Simulation summary

Crystal  Symmetry  Case  Method  Remark  Result
bare Mo(110)  -  reaction MoOF4 → MoOF3* + F* at a full inhibitor layer of bis(dimethylamino)dimethylsilane (bound by SiMe2(NMe2)2 → SiC6H17N2* + ½ H2; 2.0 per nm²), 1.54 nm² cell  rev-vdW-DF2//r²SCAN+rVV10  not checked against measurements; its electronic state is in doubt; the inhibitors move aside, over an unknown barrier  apparent activation energy relative to the separated reactants -3.07 eV; activation energy Ea referenced to the adsorbed state 0.26 eV
Al3Nb  I4/mmm  substitutional Mg on the Al site, Wyckoff position 2b (Al), D0_22 phase  RPBE + defect scattering theory  not checked against measurements; only the initial slope, as a whole at.% may add far less; may not be converged with the cell's size  isotropic average of the dilute-limit defect resistivity per at.% 14.2 μΩ cm per at.%